Simulation summary

amorphous SiOCN with 11% H (modelled as Si40O40N18C10H14), reaction Si-C + H2O → Si-OH + H-C of one molecule with one Si-C bond, at one 1.88 Å bond picked as typical, with the attacked Si bonded to 2 O, 1 N and 1 C, and the leaving C to 2 H and 2 Si at angles of 106°, 106° and 129° to the bond, with the molecule beside it, before it reacts / r2SCAN+rVV10 (remark: the glass is a bond-switching model) / distance of the departing carbon atom from the attacked silicon atom: 1.88 angstrom / d(Si–O) between the attacked atom and the O from the molecule: 5.12 angstrom / O–H distance (O from the molecule, H the transferred atom): 0.97 angstrom / distance of the transferred hydrogen atom from the leaving carbon atom: 5.49 angstrom